Simulation summary

According to r²SCAN, In diffusion via vacancies in zirconium disilicide (ZrSi2) (Cmcm) (on Si's site, paired with a vacancy of Si, axes c < a < b, rich limits set by the pure elements or spontaneous vacancies, ignoring other compounds) (remark: this method missed its lab check; diffusion in real samples may be far faster) has an activation energy for diffusion including vacancy formation in the zirconium-rich limit of 1.22 eV and an activation energy for diffusion including vacancy formation in the silicon-rich limit of 2.01 eV.

At the optB86b-vdW on r²SCAN geometries level, Os diffusion via vacancies in Al3Ni2 (P-3m1) (on Ni's site, paired with a vacancy of Ni, rich limits set by the pure elements or spontaneous vacancies, ignoring other compounds) (remark: the same calculation in r2SCAN missed its lab check; diffusion in real samples may be far faster) shows an activation energy for diffusion including vacancy formation in the nickel-rich limit of 4.71 eV and an activation energy for diffusion including vacancy formation in the aluminum-rich limit of 3.17 eV.

At the RPBE on r²SCAN geometries level, Sc migration by the vacancy mechanism in NbSi2 (P6222) (on Nb's site, paired with a vacancy of Nb, rich limits set by the pure elements or spontaneous vacancies, ignoring other compounds) (remark: the same calculation in r2SCAN missed its lab check; an upper bound; diffusion in real samples may be far faster) shows an activation energy for diffusion including vacancy formation in the niobium-rich limit of 8.11 eV and an activation energy for diffusion including vacancy formation in the silicon-rich limit of 6.53 eV.

At the PBEsol on r²SCAN geometries level, Sn diffusion via vacancies in rhodium aluminide (RhAl) (Pm-3m) (starting from Sn on Rh's site and a vacancy of Rh, whose lowest pair has Sn moved to Al's site, rich limits set by the pure elements or spontaneous vacancies, ignoring other compounds) (remark: the same calculation in r2SCAN missed its lab check; may not be converged with the cell's size; an upper bound; diffusion in real samples may be far faster) shows an activation energy for diffusion including vacancy formation in the rhodium-rich limit of 4.99 eV and an activation energy for diffusion including vacancy formation in the aluminum-rich limit of 3.05 eV.